Calculations on Sc substituting for Hf (site 1 of 2) in Hf2TiNbSi8 (space group Pm) (1 in 4) with HSE06 hybrid DFT yield a substitution energy of -0.2 eV. With HSE06 hybrid DFT, we obtain for monoclinic In2Ga2SnO8 (space group C2/m) a computed largest gap near E_F of 3.265 eV and a computed highest occupied to lowest unoccupied eigenvalue gap of 3.265 eV. With WC, we obtain for the (110) face of tetragonal Al2CS (space group I-42d) (8.9 Å thick film) a computed energy band gap of 1.0 eV. Calculations on Se_Sb (next to 1 Ga and 3 In) in monoclinic ordered In0.4Ga0.6P0.2Sb0.8 (space group Cm) (sublattice concentration 1/12) with r2SCAN meta-GGA yield an a of 7.565 Å, a b lattice parameter of 4.361 Å, a lattice constant c of 18.03 Å, a doped-site bond distance d_avg, averaged over the 4 nearest neighbours of 2.691 Å and a relative change in volume per atom of -0.404 %. With HSE06 hybrid DFT, we obtain for O_i^{0} in monoclinic ordered MoP0.75As1.25 (space group Cm) (supercell of 36 atoms) a near-Fermi-level density of states (DOS, window half-width ≈ 0.4 eV) of 0.207 states/eV per atom. Calculations on Cd_Ga (site 1 of 4) in rhombohedral ordered Ga0.8Al0.2P0.6As0.4 (space group R3m) (sublattice concentration 1/16) with r2SCAN meta-GGA (remark: doubtful: the moment doesn't fit the electron count, so bands are partly filled on this k-mesh) yield a M_tot per cell of 0.556 μ_B and a largest atomic spin magnetic moment of 0.094 μ_B. Calculations on In_Al (next to 6 Al, 3 Co, 2 Ni and 3 Rh) in trigonal RhCoNiAl3 (space group P3m1) (doped with 5.56% indium) with HSE06 hybrid DFT (remark: doubtful) yield a M_tot per cell of 10.62 μ_B. With HSE06+D3, we obtain for monoclinic ordered SnMoS2.5Se1.5 (space group Cm) a mean interlayer distance of 6.396 Å. With DFT (PBEsol), we obtain for V_Cl^{0} in tetragonal BaPbCl4 (space group P4/mmm) (supercell of 24 atoms) (remark: doubtful: the cell isn't fully relaxed) a computed largest gap near E_F of 2.941 eV and a computed highest occupied to lowest unoccupied eigenvalue gap of 0.000 eV. With HSE06 hybrid DFT, we obtain for Cu_Cd in tetragonal BeCdGe2P4 (space group I-4) (sublattice concentration 1/5) a substitution energy of 0.7 eV. With HSE06 hybrid DFT, we obtain for the (101) face of tetragonal Cu2SiSe4 (space group I-42m) (14.2 Å thick film) a computed energy band gap of 0.0 eV. Calculations on the (10-10) face of hexagonal Ti3Cu4Ge2 (space group P-62m) (10.6 Å thick film) with HISS yield an electron work function of 3.6 eV. With r2SCAN+SOC, we obtain for Sc_Al^{0} (site 2 of 2) in monoclinic Sc3GaAl2N6 (space group Pm) (24-site supercell, all Δμ = 0 relative to the elemental phases) a defect formation enthalpy ΔH_f of -1.6 eV. With DFT (PBEsol), we obtain for rhombohedral SrCa8Bi6 (space group R-3) a bulk modulus B of 24 GPa. With DFT (PBEsol), we obtain for tetragonal HfPt2Ni (space group P4/mmm) a near-Fermi-level density of states (DOS, window half-width ≈ 0.4 eV) of 0.270 states/eV per atom. With HSE06 hybrid DFT, we obtain for the (001) surface of Au3Cu (space group Pmmn) (9.8 Å film) a computed energy band gap of 0.0 eV. As measured, bulk Au3Cu (ordered L1_2, Pm-3m) has a band gap of 0 eV (metallic, no gap).